Relaxed structures from a DFT study of Au on Ga's site at the Ga core of the perfect 60° dislocation in GaAs (F-43m)

They can include metastable forms and reference structures, such as a clean host or a free molecule. Learned potentials proposed many of the starting structures, and made any amorphous part.

The defect in the dipole's cell (As288AuGa287, charge -1, net moment 1 μB), relaxed in r2SCAN:
576
Lattice="18.9511 -19.7375 -0.8986 22.6495 19.7375 0.508 0 0 16.0337" pbc="T T T"
As 24.806 -0.419 -0.239
As 23.016 -3.7 0.008
Ga 18.331 -2.882 -0.005
Ga 25.322 -2.849 0.011
Ga 23.182 -6.163 0.139
As 16.095 -3.76 0.085
As 20.652 -16.857 0.21
Ga 23.029 -16.023 0.206
As 23.192 -13.554 0.236
As 25.609 -10.266 0.229
Ga 20.927 -9.45 0.222
As 20.874 -6.989 0.162
As 27.96 -6.905 0.205
Ga 16.261 -6.203 0.223
As 30.344 -3.418 0.178
Ga 16.116 -16.042 0.275
As 16.274 -13.585 0.331
Ga 25.556 -12.759 0.251
Ga 18.577 -12.743 0.268
As 18.623 -10.286 0.268
Ga 27.955 -9.424 0.27
Ga 30.303 -5.969 0.27
Ga 14.054 -9.501 0.389
As 14.004 -7.074 0.391
Ga 11.646 -3.023 0.416
As 11.14 -0.648 0.385
As 11.768 -10.323 0.515
Ga 32.88 -2.712 0.499
Ga 9.474 -6.375 0.623
As 40.457 -0.44 0.649
As 7.161 -7.055 0.727
As 9.472 -3.991 0.745
Ga 35.877 0.441 0.712
As 33.446 -0.289 0.785
Ga 5.172 -2.858 0.877
As 36.454 2.864 0.851
Ga 1.217 0.442 1.041
Ga 32.085 3.858 1.018
Ga 34.413 6.999 0.969
As 5.712 -0.44 1.074
Ga 8.136 0.33 1.067
As 8.823 2.745 1.138
As 32.099 6.276 1.071
As 29.903 2.854 1.181
As 11.315 6.008 1.249
Ga 27.559 7.076 1.246
Ga 29.812 10.272 1.167
Ga 11.357 3.455 1.264
Ga 13.651 6.931 1.326
As 13.657 9.452 1.274
As 27.517 9.497 1.26
Ga 16.004 10.273 1.346
As 16.069 12.758 1.349
Ga 25.332 13.587 1.343
Ga 25.456 3.73 1.432
As 18.403 6.153 1.407
As 25.31 6.182 1.356
Ga 20.711 6.981 1.405
As 20.669 9.443 1.377
Ga 22.974 10.28 1.353
As 23.028 12.738 1.381
Ga 18.43 13.556 1.394
As 18.635 16.018 1.45
As 25.505 16.04 1.421
As 14.443 -0.545 1.544
As 16.249 2.836 1.461
As 23.208 2.865 1.507
Ga 18.553 3.686 1.492
Ga 21.007 16.862 1.462
As 21.347 -0.438 1.743
As 28.196 -0.329 1.745
Ga 16.671 0.387 1.666
Ga 23.603 0.423 1.726
As 19.515 -3.715 2.022
Ga 21.791 -2.877 1.981
As 26.612 -3.62 2.059
Ga 14.93 -2.932 2.071
Ga 28.975 -2.698 2.102
Ga 19.542 -16.021 2.223
Ga 22.043 -12.729 2.241
As 22.097 -10.262 2.229
Ga 24.428 -9.442 2.224
As 17.419 -7.014 2.228
As 24.394 -6.962 2.159
Ga 19.696 -6.17 2.157
Ga 26.723 -6.109 2.186
As 17.211 -16.881 2.261
As 19.714 -13.561 2.264
Ga 15.179 -12.73 2.349
As 29.12 -10.307 2.292
Ga 17.481 -9.46 2.276
As 31.478 -6.872 2.306
As 15.198 -10.296 2.378
Ga 12.867 -6.274 2.412
Ga 33.862 -6.12 2.447
As 12.749 -3.859 2.398
Ga 10.631 -9.536 2.54
As 34.04 -3.644 2.486
As 10.611 -7.134 2.598
Ga 36.474 -2.863 2.562
As 37.036 -0.439 2.653
Ga 39.393 0.419 2.658
Ga 6.074 -6.212 2.756
Ga 8.462 -3.097 2.792
Au 30.266 0.651 2.758
As 6.16 -3.779 2.856
Ga 35.462 3.792 2.879
As 2.278 -0.413 3.047
Ga 32.691 0.724 2.951
As 33.178 3.104 3.016
As 35.541 6.213 2.953
As 9.05 -0.729 3.094
Ga 4.654 0.437 3.077
As 5.208 2.866 3.108
Ga 7.655 3.624 3.137
Ga 28.811 3.846 3.139
Ga 30.976 7.088 3.086
As 30.959 9.497 3.144
As 7.762 6.118 3.161
As 28.705 6.271 3.209
Ga 10.14 6.9 3.232
As 12.666 2.707 3.307
As 24.111 9.455 3.349
Ga 12.489 10.335 3.257
Ga 26.394 10.302 3.283
As 26.425 12.74 3.331
Ga 13.145 0.235 3.426
As 26.61 2.901 3.431
Ga 14.986 3.639 3.422
As 14.877 6.126 3.354
As 21.881 6.159 3.414
Ga 17.206 6.968 3.398
Ga 24.163 7.004 3.363
As 17.18 9.445 3.361
Ga 19.51 10.264 3.381
As 19.573 12.73 3.398
Ga 21.902 13.565 3.396
Ga 24.436 16.891 3.441
As 19.763 2.86 3.522
Ga 22.041 3.702 3.497
As 22.102 16.024 3.461
As 17.894 -0.444 3.719
Ga 20.155 0.413 3.712
Ga 27.011 0.459 3.716
As 24.773 -0.429 3.777
As 23.009 -3.704 4.015
Ga 18.334 -2.878 4.005
Ga 25.315 -2.855 4.018
Ga 23.179 -6.166 4.147
As 16.099 -3.754 4.093
As 20.651 -16.858 4.221
Ga 23.028 -16.023 4.216
As 23.193 -13.554 4.245
As 25.611 -10.265 4.238
Ga 20.927 -9.45 4.23
As 20.872 -6.99 4.17
As 27.966 -6.9 4.211
Ga 16.266 -6.195 4.232
As 30.362 -3.393 4.183
Ga 16.132 -16.035 4.282
As 16.281 -13.581 4.337
Ga 25.556 -12.757 4.259
Ga 18.581 -12.74 4.276
As 18.624 -10.284 4.275
Ga 27.957 -9.42 4.276
Ga 30.308 -5.947 4.275
Ga 14.066 -9.483 4.397
As 14.011 -7.06 4.4
Ga 11.645 -3.023 4.423
As 11.139 -0.648 4.392
As 11.783 -10.289 4.523
Ga 32.942 -2.731 4.49
Ga 9.473 -6.377 4.63
As 7.161 -7.059 4.734
As 40.439 -0.432 4.674
Ga 36.073 0.424 4.704
As 9.471 -3.992 4.753
As 33.757 -0.379 4.78
Ga 5.172 -2.857 4.886
As 36.484 2.867 4.853
Ga 32.105 3.983 5.039
Ga 34.436 7.042 4.976
As 5.713 -0.44 5.083
Ga 8.138 0.331 5.076
Ga 1.206 0.442 5.059
As 8.824 2.746 5.147
As 32.123 6.37 5.076
As 29.868 3.146 5.188
Ga 27.57 7.048 5.241
Ga 29.812 10.267 5.172
Ga 30.433 0.77 5.321
Ga 11.357 3.456 5.273
As 11.315 6.008 5.257
Ga 13.651 6.931 5.334
As 13.657 9.453 5.282
As 27.523 9.477 5.264
Ga 25.456 3.736 5.414
As 18.404 6.153 5.416
As 25.312 6.183 5.362
Ga 20.712 6.982 5.413
As 20.669 9.444 5.386
Ga 16.003 10.276 5.356
Ga 22.975 10.28 5.361
As 23.029 12.737 5.39
As 16.065 12.762 5.362
Ga 18.426 13.559 5.406
Ga 25.333 13.588 5.351
As 25.506 16.041 5.43
As 16.25 2.837 5.471
As 23.212 2.865 5.517
Ga 18.554 3.687 5.501
As 18.63 16.023 5.468
Ga 21.002 16.868 5.476
As 14.443 -0.543 5.552
As 28.3 -0.314 5.75
Ga 16.672 0.388 5.676
Ga 23.609 0.424 5.749
As 21.352 -0.437 5.761
As 19.517 -3.715 6.031
Ga 21.793 -2.877 5.992
As 26.605 -3.644 6.061
Ga 14.932 -2.929 6.08
Ga 28.938 -2.709 6.09
Ga 19.543 -16.021 6.236
As 22.094 -10.265 6.237
Ga 24.424 -9.445 6.232
As 17.419 -7.015 6.236
As 24.39 -6.971 6.166
Ga 19.697 -6.17 6.167
Ga 26.716 -6.119 6.188
As 17.212 -16.88 6.274
As 19.713 -13.562 6.273
Ga 22.041 -12.731 6.251
As 29.119 -10.308 6.299
Ga 17.48 -9.463 6.285
As 31.477 -6.872 6.31
Ga 15.173 -12.739 6.355
As 15.197 -10.302 6.385
Ga 12.869 -6.268 6.422
As 12.75 -3.854 6.407
Ga 33.858 -6.119 6.466
As 34.027 -3.643 6.523
Ga 10.636 -9.525 6.551
As 10.613 -7.125 6.608
Ga 36.463 -2.862 6.582
Ga 32.501 0.669 6.63
As 37.039 -0.441 6.731
Ga 39.395 0.419 6.71
Ga 6.075 -6.213 6.763
Ga 8.462 -3.098 6.8
As 6.16 -3.78 6.864
Ga 35.432 3.767 6.867
As 33.15 3.033 6.975
As 35.533 6.195 6.951
As 9.049 -0.729 7.102
As 2.279 -0.415 7.058
Ga 4.654 0.436 7.086
As 5.208 2.865 7.117
Ga 7.654 3.624 7.146
Ga 30.986 7.113 7.105
Ga 28.762 3.897 7.199
As 7.761 6.117 7.17
As 28.709 6.309 7.248
Ga 10.14 6.9 7.24
As 30.962 9.516 7.16
As 12.666 2.708 7.316
Ga 12.487 10.335 7.263
Ga 26.397 10.297 7.285
As 26.427 12.736 7.336
Ga 13.144 0.237 7.434
As 26.592 2.922 7.438
Ga 14.986 3.64 7.431
As 14.876 6.127 7.362
As 21.882 6.161 7.423
Ga 17.206 6.969 7.406
Ga 24.164 7.003 7.37
As 17.18 9.445 7.37
As 24.113 9.454 7.357
Ga 19.51 10.264 7.39
As 19.574 12.73 7.407
Ga 21.902 13.565 7.404
As 19.764 2.861 7.53
Ga 22.041 3.705 7.503
As 22.102 16.023 7.47
Ga 24.437 16.889 7.451
As 17.893 -0.444 7.728
Ga 20.152 0.413 7.723
Ga 27.086 0.511 7.695
As 24.848 -0.415 7.78
As 23.018 -3.7 8.025
Ga 18.334 -2.879 8.013
Ga 25.325 -2.853 8.02
As 16.099 -3.755 8.102
As 20.653 -16.858 8.232
Ga 23.03 -16.023 8.226
As 25.609 -10.268 8.246
Ga 20.927 -9.45 8.239
As 20.875 -6.989 8.178
As 27.959 -6.909 8.217
Ga 16.266 -6.196 8.24
Ga 23.182 -6.163 8.154
As 30.332 -3.418 8.179
Ga 16.114 -16.04 8.285
As 16.273 -13.585 8.345
As 23.192 -13.556 8.254
Ga 25.555 -12.76 8.268
Ga 18.576 -12.742 8.284
As 18.623 -10.286 8.284
Ga 27.954 -9.426 8.284
Ga 30.3 -5.967 8.28
Ga 14.066 -9.486 8.404
As 14.011 -7.063 8.407
Ga 11.646 -3.02 8.432
As 11.139 -0.645 8.401
As 11.783 -10.297 8.53
Ga 32.869 -2.714 8.502
Ga 9.475 -6.372 8.64
As 7.162 -7.051 8.746
As 40.459 -0.442 8.699
As 33.437 -0.283 8.687
Ga 35.873 0.443 8.689
As 9.472 -3.989 8.762
Ga 5.173 -2.86 8.895
As 36.452 2.864 8.851
Ga 32.142 3.945 9.011
Ga 34.439 7.032 8.976
As 5.712 -0.442 9.093
Ga 8.136 0.33 9.085
Ga 1.218 0.442 9.075
As 32.13 6.341 9.077
As 8.823 2.745 9.155
As 29.897 3.122 9.188
Ga 29.813 10.278 9.186
Ga 11.356 3.455 9.281
As 11.314 6.008 9.266
Ga 13.65 6.931 9.342
Ga 27.56 7.08 9.262
As 13.656 9.453 9.289
As 27.52 9.499 9.281
Ga 25.446 3.74 9.434
As 18.403 6.155 9.425
As 25.312 6.188 9.374
Ga 20.711 6.983 9.421
As 20.67 9.445 9.394
Ga 16.003 10.273 9.367
Ga 22.976 10.281 9.369
As 23.029 12.738 9.398
As 16.068 12.758 9.373
Ga 18.428 13.556 9.416
Ga 25.335 13.583 9.359
As 25.507 16.037 9.439
As 16.249 2.838 9.478
As 23.208 2.863 9.524
Ga 18.553 3.689 9.508
As 18.631 16.017 9.48
Ga 21.004 16.861 9.487
As 14.442 -0.544 9.56
Ga 16.67 0.388 9.683
Ga 23.63 0.422 9.738
As 21.368 -0.436 9.762
As 28.272 -0.351 9.779
As 19.52 -3.714 10.039
Ga 21.796 -2.877 9.998
As 26.607 -3.646 10.072
Ga 14.932 -2.93 10.088
Ga 28.956 -2.756 10.122
Ga 30.26 0.914 10.09
Ga 19.533 -16.024 10.24
As 22.093 -10.266 10.246
Ga 24.423 -9.446 10.24
As 17.42 -7.015 10.244
As 24.39 -6.971 10.175
Ga 19.698 -6.169 10.174
Ga 26.717 -6.124 10.198
As 17.197 -16.884 10.276
As 19.708 -13.564 10.281
Ga 22.038 -12.732 10.258
As 29.118 -10.309 10.308
Ga 17.481 -9.462 10.294
As 31.475 -6.874 10.317
Ga 15.176 -12.735 10.365
As 15.198 -10.299 10.393
Ga 12.87 -6.27 10.429
As 12.75 -3.856 10.415
Ga 33.855 -6.111 10.466
As 34.015 -3.628 10.51
Ga 10.638 -9.529 10.557
As 10.614 -7.129 10.616
Ga 36.45 -2.858 10.582
As 36.953 -0.425 10.687
Ga 39.342 0.419 10.688
Ga 6.076 -6.213 10.775
Ga 8.463 -3.097 10.809
Ga 32.563 0.72 10.792
As 6.161 -3.78 10.874
Ga 35.456 3.779 10.88
As 33.167 3.077 10.999
As 35.536 6.204 10.962
As 9.051 -0.729 11.111
As 2.283 -0.416 11.073
Ga 4.658 0.436 11.099
As 5.209 2.865 11.127
Ga 30.997 7.101 11.107
Ga 7.655 3.624 11.155
Ga 28.766 3.909 11.208
As 7.761 6.117 11.178
Ga 10.14 6.899 11.249
As 30.965 9.506 11.165
As 12.665 2.707 11.324
As 28.712 6.316 11.251
Ga 12.488 10.333 11.272
Ga 26.395 10.301 11.304
As 26.427 12.738 11.349
Ga 13.145 0.235 11.443
As 26.598 2.919 11.446
Ga 14.985 3.64 11.439
As 14.876 6.127 11.37
As 21.88 6.16 11.43
Ga 17.205 6.968 11.415
Ga 24.16 7.007 11.379
As 17.179 9.445 11.38
As 24.112 9.456 11.366
Ga 19.51 10.264 11.399
As 19.574 12.729 11.418
Ga 21.904 13.563 11.414
As 19.762 2.86 11.537
Ga 22.039 3.703 11.512
As 22.103 16.021 11.482
Ga 24.437 16.888 11.459
As 17.895 -0.445 11.732
Ga 20.157 0.412 11.723
Ga 27.05 0.502 11.736
As 24.823 -0.425 11.793
As 23.017 -3.703 12.033
Ga 18.335 -2.879 12.021
Ga 25.325 -2.86 12.033
As 16.099 -3.756 12.11
As 20.644 -16.859 12.237
Ga 23.024 -16.024 12.233
Ga 20.926 -9.451 12.248
As 20.874 -6.99 12.187
As 27.959 -6.909 12.228
Ga 16.266 -6.197 12.249
Ga 23.181 -6.166 12.164
As 30.34 -3.423 12.206
Ga 16.118 -16.041 12.295
As 23.19 -13.556 12.262
Ga 25.554 -12.76 12.276
Ga 18.575 -12.743 12.293
As 18.622 -10.286 12.294
As 25.608 -10.269 12.255
Ga 27.954 -9.428 12.294
Ga 30.302 -5.975 12.293
As 16.272 -13.585 12.356
Ga 14.066 -9.487 12.413
As 14.011 -7.063 12.416
Ga 11.645 -3.023 12.441
As 11.14 -0.648 12.409
As 11.783 -10.297 12.539
Ga 32.887 -2.735 12.514
Ga 9.474 -6.377 12.648
As 40.416 -0.432 12.69
Ga 35.91 0.436 12.717
As 7.163 -7.061 12.754
As 9.472 -3.992 12.771
As 33.505 -0.32 12.758
Ga 5.175 -2.858 12.903
As 36.459 2.862 12.866
Ga 32.131 3.954 13.039
Ga 34.438 7.032 12.989
As 5.72 -0.441 13.101
Ga 8.142 0.331 13.094
Ga 1.193 0.442 13.074
As 32.127 6.347 13.093
As 8.826 2.746 13.164
As 29.887 3.13 13.206
Ga 29.816 10.265 13.194
Ga 11.358 3.456 13.29
As 11.315 6.009 13.275
Ga 27.565 7.059 13.282
As 13.656 9.454 13.298
As 27.523 9.485 13.292
Ga 25.45 3.746 13.448
As 18.403 6.152 13.432
As 25.308 6.19 13.379
Ga 13.651 6.931 13.351
Ga 20.71 6.98 13.429
As 20.669 9.441 13.402
Ga 16.002 10.279 13.373
Ga 22.974 10.278 13.379
As 23.03 12.735 13.407
As 16.063 12.768 13.378
Ga 18.424 13.562 13.422
Ga 25.333 13.588 13.368
As 25.509 16.04 13.447
As 16.248 2.836 13.486
As 23.21 2.864 13.531
Ga 18.552 3.686 13.516
As 18.621 16.027 13.482
Ga 20.995 16.866 13.491
As 14.442 -0.546 13.568
Ga 16.671 0.386 13.689
As 21.354 -0.438 13.768
As 28.268 -0.341 13.8
Ga 23.612 0.425 13.751
As 19.518 -3.716 14.047
Ga 21.794 -2.877 14.007
As 26.606 -3.643 14.085
Ga 14.93 -2.932 14.096
Ga 28.953 -2.748 14.138
Ga 30.261 0.922 14.118
Ga 24.424 -9.445 14.248
As 24.39 -6.969 14.184
Ga 19.697 -6.17 14.183
Ga 26.718 -6.122 14.209
As 17.197 -16.884 14.289
Ga 19.534 -16.024 14.25
As 19.709 -13.564 14.289
Ga 22.039 -12.732 14.267
As 22.094 -10.265 14.254
As 29.119 -10.308 14.318
Ga 17.48 -9.463 14.303
As 17.419 -7.016 14.253
As 31.477 -6.875 14.331
Ga 15.174 -12.736 14.376
As 15.195 -10.301 14.403
Ga 12.868 -6.272 14.438
As 12.749 -3.858 14.424
Ga 33.856 -6.111 14.48
As 34.016 -3.627 14.534
Ga 10.636 -9.534 14.568
As 10.612 -7.133 14.626
Ga 36.451 -2.858 14.595
As 36.955 -0.426 14.725
Ga 39.343 0.42 14.709
Ga 6.075 -6.213 14.781
Ga 8.462 -3.098 14.817
Ga 32.561 0.719 14.813
As 6.161 -3.78 14.882
Ga 35.461 3.779 14.895
As 33.175 3.068 15.007
As 35.533 6.202 14.974
As 9.051 -0.73 15.12
As 2.282 -0.416 15.065
Ga 4.656 0.437 15.099
As 5.208 2.866 15.132
Ga 30.993 7.091 15.13
Ga 7.655 3.624 15.162
As 7.761 6.117 15.186
As 30.964 9.499 15.178
As 12.666 2.707 15.333
Ga 28.817 3.871 15.301
As 28.715 6.294 15.272
Ga 10.14 6.9 15.258
Ga 12.488 10.332 15.282
Ga 26.392 10.304 15.306
Ga 14.986 3.639 15.448
As 14.876 6.126 15.379
As 21.879 6.159 15.439
Ga 17.206 6.967 15.422
Ga 24.161 7.002 15.392
As 17.179 9.444 15.384
As 24.111 9.453 15.375
Ga 19.51 10.263 15.405
As 19.574 12.728 15.42
As 26.425 12.741 15.355
Ga 21.903 13.563 15.419
Ga 13.145 0.235 15.451
As 19.761 2.859 15.545
As 26.604 2.939 15.452
Ga 22.039 3.701 15.521
As 22.104 16.021 15.481
Ga 24.437 16.889 15.464
As 17.89 -0.448 15.741
Ga 20.149 0.41 15.732
Ga 27.028 0.522 15.743
